First-principles data

At the HSE06 level, the neutral point defect La$_{Na}$ (site 2 of 2) in KNa$_{2}$LaCl$_{6}$ (potassium sodium lanthanum chloride) [No. 146] (30-atom supercell) (remark: doubtful) shows a net spin magnetic moment per cell of 2 μ_B and a maximum atom-resolved spin moment of 0.477 μ_B.
At the PBEsol+SOC level, the point defect Re$_{V}$ in scheelite ScVO$_{4}$ (sublattice concentration 1/8) (remark: doubtful: the moment doesn't fit the electron count, so bands are partly filled on this k-mesh) shows a net spin magnetic moment per cell of 1.793 μ_B, a maximum atom-resolved spin moment of 1.079 μ_B and a max. abs. orbital moment on a single atom of 0.104 μ_B.
According to LAK, the point defect Sr$_{Rb}$ (site 1 of 2) in Rb$_{2}$InBiBr$_{6}$ (rubidium indium bismuth bromide) [No. 146] (sublattice concentration 1/6) has a net spin magnetic moment per cell of 1 μ_B and a maximum atom-resolved spin moment of 0.579 μ_B.
At the PBEsol level, the point defect In$_{Si}$ in akimotoite (MgSiO$_{3}$) [No. 148] (sublattice concentration 1/8) shows a net spin magnetic moment per cell of 1 μ_B and a maximum atom-resolved spin moment of 0.085 μ_B.
At the PBEsol level, the neutral point defect V$_{O}$ in BaRhBiO$_{6}$ (barium rhodium bismuth oxide) [No. 149] (27-atom supercell) shows a net spin magnetic moment per cell of 4 μ_B and a maximum atom-resolved spin moment of 0.703 μ_B.
At the PBEsol level, the point defect N$_{O}$ (next to 3 Ge) in TiGeO$_{4}$ [No. 47] (with 3.12% nitrogen) shows a net spin magnetic moment per cell of 1 μ_B and a maximum atom-resolved spin moment of 0.670 μ_B.
According to DD-RSH-CAM, Se substituting for Cl (site 2 of 4) in AgCl [R3m] (1 in 16) (remark: doubtful) has a net spin magnetic moment per cell of 1 μ_B.
At the r2SCAN level, the point defect Ga$_{Hg}$ (site 3 of 3) in Cd$_{3}$Hg$_{3}$S$_{5}$Te [No. 156] (sublattice concentration 1/9) (remark: doubtful) shows a net spin magnetic moment per cell of 0.333 μ_B and a maximum atom-resolved spin moment of 0.027 μ_B.
At the LDA level, the neutral point defect V$_{Al}$ (site 5 of 6) in Al$_{2}$O$_{3}$ (aluminum oxide) [No. 6] (30-atom supercell) shows a net spin magnetic moment per cell of 3 μ_B and a maximum atom-resolved spin moment of 0.560 μ_B.
According to PBEsol, the neutral point defect V$_{O}$ (site 1 of 4) in Q-phase NaNbO$_{3}$ (40-atom supercell) (remark: doubtful) has a net spin magnetic moment per cell of 0.222 μ_B and a maximum atom-resolved spin moment of 0.009 μ_B.
At the r2SCAN level, a neutral Cs vacancy in CsRbC2 [Pnma] (32-atom cell) shows a net spin magnetic moment per cell of 1 μ_B and a maximum atom-resolved spin moment of 0.039 μ_B.
At the MGGAC level, a neutral C-on-N antisite in MnHgC4N4S4 [P1] (28-atom cell) shows a net spin magnetic moment per cell of 8.999 μ_B and a maximum atom-resolved spin moment of 4.444 μ_B.
According to r2SCAN+rVV10, the point defect Sb$_{Se}$ in Cd$_{2}$SnSe$_{4}$ (cadmium tin selenide) [No. 121] (sublattice concentration 1/20) has a net spin magnetic moment per cell of 1 μ_B and a maximum atom-resolved spin moment of 0.391 μ_B.
At the PBEsol level, Br substituting for Se (site 3 of 4) in Li2ZnGeSe4 [Pc] (1 in 16) shows a net spin magnetic moment per cell of 1 μ_B and a maximum atom-resolved spin moment of 0.212 μ_B.
At the PBEsol level, the point defect S$_{F}$ in elpasolite Cs$_{2}$KCuF$_{6}$ (sublattice concentration 1/24) shows a net spin magnetic moment per cell of 8.989 μ_B and a maximum atom-resolved spin moment of 1.114 μ_B.
At the r2SCAN level, Li_i⁰ in CsFeMo2O8 [P-3] (36 atoms/cell) (remark: not the ground state) shows a net spin magnetic moment per cell of 14 μ_B and a maximum atom-resolved spin moment of 3.977 μ_B.